Simulation summary

With DFT (PBEsol), we obtain for Eu2Mg4AgAu (space group Amm2) a formation energy referenced to the Cmcm phases of EuMg2Au and EuMg2Ag of 1.170 meV per atom, a Voigt-Reuss-Hill Poisson ratio ν_VRH of 0.278, an isotropic aggregate VP of 3.513 km/s, a transverse wave speed cT in a polycrystalline solid of 1.949 km/s and a Debye temperature ΘD from the average sound velocity of 223.7 K.